Crystal, Space group, Case, Method, Remark, V/N [Å³ per atom]
CsSrCaO6I, R3, -, DFT-PBEsol, -, 16.9
Ti4AlGeC2, P-6m2, -, LAK, -, 13.9
Li4H16Sb3PC4O12, P1, -, rVV10, doubtful: the cell isn't fully relaxed, 11.3
face-centered cubic argon, -, 6 GPa, vdW-DF3-opt2, -, 23.9